{"compound": "AlN(10-10), with one NH2 on each top Al and one H on each top N", "system": "reaction N-AlH2(NEtMe2)* + NH3 → N-AlH(NH2)(NEtMe2)* + H2 (co-reactant's ligand exchange; following N-H* + AlH3(NEtMe2) → N-AlH2(NEtMe2)* + H2; the grafted Al is bonded to one N and two NH2 of the surface), 0.93 nm² cell", "method": "HSE06-D3(BJ)//r2SCAN+rVV10", "remark": "r2SCAN+rVV10 missed its lab check on barriers; a ligand had already left the adsorbed group, unlike in the equation; the reference surface relaxed to a lower form; the starting fragment isn't quite the equation's", "E(TS) − E(adsorbed reactants) [eV]": 0.64, "energy of the transition state with respect to the infinitely separated reactants [eV]": 0.28, "backward activation energy from the adsorbed product complex [eV]": 0.95, "largest energy rise from any state to any later state along the reaction coordinate, including product desorption [eV]": 0.64}
{"compound": "amorphous SiO2 with 4.1 OH per nm²", "system": "etch step (*O)2SiF2 + Cl2(g) → (*O)SiClF2 + *OCl (Cl2 breaking the Si-O back bond; once the site has reacted with 1 HF), at the Si that starts bonded to F at 1.57, F at 1.58, O at 1.60 and O at 1.61 Å, whose 1.60 Å bond breaks, 1.45 nm² cell", "method": "rev-vdW-DF2//r2SCAN+rVV10", "remark": "r2SCAN+rVV10 missed its lab check on barriers; a higher saddle may lie on the way; a lower path may exist; a spin crossing wasn't calculated; one patch of a glass that a learned potential made; one site of one small amorphous model; the surface is metastable, as it has a lower form", "E(TS) − E(adsorbed reactants) [eV]": 3.08, "E_TS (relative to separated reactants) [eV]": 2.62, "reverse activation barrier [eV]": 1.52, "overall reaction barrier, taken as the greatest climb from any state to one after it [eV]": 3.08}
{"compound": "Ge(111), with one F on each top Ge atom", "system": "etch step (*Ge)3GeF + H2O(g) + H2O(g) → (*Ge)3Ge(OH) + HF(g) + H2O(g) (H2O replacing F, with a second H2O as the proton's relay), 1.25 nm² cell", "method": "ωB97M-V//r2SCAN+rVV10", "remark": "r2SCAN+rVV10 missed its lab check on barriers", "forward activation barrier starting from the adsorbed reactant [eV]": 0.16, "E_TS relative to the separated reactants [eV]": -0.90, "backward barrier from the adsorbed product state [eV]": 0.17, "maximum energy climb along the path through desorption, from any state to a later one [eV]": 1.19}
{"compound": "fluorinated m-ZrO2(-111), F areal density 18.0 × 10¹⁴ cm⁻²", "system": "ligand transfer F* + SiCl4 → Cl* + SiFCl3, which hands Cl to a top Zr atom (originally bonded to 5 F and 3 O; already with 2 Cl in place of as many F), A = 1.33 nm² per surface cell", "method": "HSE06-D3(BJ)//r2SCAN+rVV10", "remark": "r2SCAN+rVV10 missed its lab check on barriers; a higher saddle may lie on the way; a lower path may exist; the saddle may be that of another motion; the starting surface has a lower form; the surface is metastable, as it has a lower form", "forward activation barrier starting from the adsorbed reactant [eV]": 1.76, "E_TS relative to the separated reactants [eV]": 1.13, "backward barrier from the adsorbed product state [eV]": 1.35, "maximum energy climb along the path through desorption, from any state to a later one [eV]": 1.76}
{"compound": "β-Si3N4(0001) (NH2: 6.0/nm², NH: 6.0/nm²)", "system": "reaction N-H* + Ta(OEt)5 → N-Ta(OEt)4* + EtOH (first ligand exchange), lateral cell size 1.50 nm²", "method": "RPBE//r2SCAN+rVV10", "remark": "r2SCAN+rVV10 missed its lab check on barriers", "E(TS) − E(adsorbed reactants) [eV]": 0.71, "energy of the transition state with respect to the infinitely separated reactants [eV]": 1.51, "backward activation energy from the adsorbed product complex [eV]": 0.21, "largest energy rise from any state to any later state along the reaction coordinate, including product desorption [eV]": 1.51}
{"compound": "diamond (111) face with all other surface sites capped by H atoms", "system": "reaction PH3(g) → PH2* + H* (dissociative adsorption) at two neighbouring top atoms (bare C and bare C), lateral cell area of 0.88 nm²", "method": "rev-vdW-DF2//r2SCAN+rVV10", "remark": "r2SCAN+rVV10 missed its lab check on barriers; a spin crossing wasn't calculated; its electronic state is in doubt", "surface reaction barrier from the adsorbed reactant, E_act [eV]": -0.02, "barrier for the reverse reaction [eV]": 3.17, "effective energy barrier (largest climb from any state to any later state on the path) [eV]": 0.00}
{"compound": "hydroxylated monoclinic HfO2(001) surface bearing 7.6 bridging OH per nm²", "system": "reaction O-H* + Zr(NMe2)4 → O-Zr(NMe2)3* + HNMe2 (first ligand exchange), lateral cell size 1.06 nm²", "method": "r2SCAN+rVV10", "remark": "this method missed its lab check on barriers; no saddle was found; the barrier from the intact adsorbed state is unknown", "barrier height relative to the starting point of the path [eV]": 0.00, "largest energy rise from any state to any later state along the reaction coordinate, including product desorption [eV]": 0.59}
{"compound": "bare (110) face of GaAs with +1.5% strain parallel to the surface", "system": "reaction AsH3(g) → AsH2* + H* (dissociative adsorption; AsH2 goes to the Ga atom and H to the As atom) at two bonded surface atoms (bare Ga and bare As), lateral cell area of 1.39 nm²", "method": "rev-vdW-DF2//r2SCAN+rVV10", "remark": "r2SCAN+rVV10 missed its lab check on barriers", "surface reaction barrier from the adsorbed reactant, E_act [eV]": 1.12, "TS energy vs. separated reactants [eV]": 0.61, "barrier for the reverse reaction [eV]": 1.22}
{"compound": "bare wurtzite ZnO(10-10)", "system": "etch step (*Cl)2(*O)2(*OH)Zn → the surface without it + ZnCl2(g) (ZnCl2 leaving; once the site has reacted with 2 HCl), 1.34 nm² cell", "method": "HSE06-D3(BJ)//r2SCAN+rVV10", "remark": "not checked against measurements; a higher saddle may lie on the way; the products lie above the transition state; the saddle covers only part of the step; the saddle may be that of another motion", "energy barrier [eV]": 1.22, "overall activation barrier including desorption (largest uphill energy difference from any state to a later one) [eV]": 3.37}
{"compound": "bare Si(001)-(2×1) surface, biaxial strain −3.0%", "system": "reaction Ge (second layer) + Si (top layer) → Ge (top layer) + Si (second layer) (direct exchange between the top two layers; the two bonded atoms swap places directly, with no adatom or vacancy to help), lateral cell area of 2.22 nm²", "method": "HSE06-D3(BJ)//r2SCAN+rVV10", "remark": "not checked against measurements; a bare dimer is flat rather than buckled in some state; its electronic state is in doubt; may be too high, as neighbouring dimers tilt alike at a saddle", "E_act, greatest rise from an energy minimum to a first-order saddle point [eV]": 1.61, "E_rev‡, largest minimum-to-saddle rise [eV]": 1.97}
{"compound": "GaN(0001) surface with OH on three out of every four top Ga atoms and H2O on the fourth", "system": "reaction O-H* + InMe3 → O-InMe2* + CH4 (first ligand exchange), lateral cell area of 1.05 nm²", "method": "HSE06-D3(BJ)//r2SCAN+rVV10", "remark": "r2SCAN+rVV10 missed its lab check on barriers; other bonds change too; the polar slab has an unscreened field", "surface reaction barrier from the adsorbed reactant, E_act [eV]": 0.33, "TS energy vs. separated reactants [eV]": -0.65, "backward barrier from the adsorbed products [eV]": 1.67, "overall barrier height, largest energy difference between any state and a later, higher one, counting desorption [eV]": 0.33}
{"compound": "H-terminated Si(100)-(2×1) (one H per dimer atom)", "system": "etch step (*Si)2(*SiH)Si• + SF4(g) → (*Si)2(*SiH)SiF + SF3(g) (the dangling bond taking F from SF4), 1.18 nm² slab model", "method": "HSE06-D3(BJ)//r2SCAN+rVV10 with a ωB97M-V cluster correction", "remark": "r2SCAN+rVV10 missed its lab check on barriers; semilocal DFT tends to lower or remove radicals' barriers", "E(TS) − E(adsorbed reactants) [eV]": 0.48, "E_TS (relative to separated reactants) [eV]": 0.13}
{"compound": "amorphous Zn2SiO4", "system": "reaction Si-O + NH3 → Si-NH2 + H-O of one molecule with one Si-O bond, at one 1.6 Å bond picked for a low transition state, with the attacked Si bonded to 4 O, and the leaving O to 1 Si and 1 Zn at an angle of 109° to the bond", "method": "PBE0-D3(BJ) on r2SCAN+rVV10 geometries", "remark": "barely checked against measurements; a learned potential made the glass; other bonds change too; probably about 0.2 eV too low, to judge by coupled cluster on molecules; the search is unsure in glasses with a metal; includes the molecule's move from another atom, where it may react more easily; leaves out any barrier to the bond's final parting", "E_act with respect to the molecule's most favorable state next to the bond [eV]": 1.08}
{"compound": "hydroxylated α-Al2O3(0001) surface with 15.3 nm⁻² of bridging OH", "system": "reaction O-Zr(NEtMe)3* + H2O → O-Zr(NEtMe)2(OH)* + HNEtMe (co-reactant's ligand exchange; following O-H* + Zr(NEtMe)4 → O-Zr(NEtMe)3* + HNEtMe; the grafted Zr is bonded to one O and two OH of the surface), lateral cell size 1.37 nm²", "method": "RPBE//r2SCAN+rVV10", "remark": "r2SCAN+rVV10 missed its lab check on barriers; a lower path may exist; the saddle covers only part of the step", "E(TS) − E(adsorbed reactants) [eV]": 0.55, "energy of the transition state with respect to the infinitely separated reactants [eV]": 0.42, "backward activation energy from the adsorbed product complex [eV]": 0.61}
{"compound": "Co(0001) with 10.7 F per nm² on its terrace", "system": "etch step *CoF + *F → CoF2(g) (the Co is an adatom, and takes F from the terrace), 0.84 nm² cell", "method": "r2SCAN+rVV10", "remark": "not checked against measurements; no saddle was found", "reaction barrier with respect to the path's starting point [eV]": 0.00}
{"compound": "otherwise H-covered InN(0001)", "system": "reaction GeH4(g) + NH2* → NH(GeH3)* + H2(g) (exchange with a surface group; the two bonds swap partners) at a surface In atom, H on three top atoms in four, a neighbouring In bears H, 1.30 nm² cell", "method": "RPBE//r2SCAN+rVV10", "remark": "not checked against measurements; a lower path may exist; the saddle may be that of another motion; the surface rearranged as it relaxed", "activation energy from an intermediate [eV]": 1.26, "TS energy vs. separated reactants [eV]": 0.98, "reverse activation energy from an intermediate [eV]": 0.96}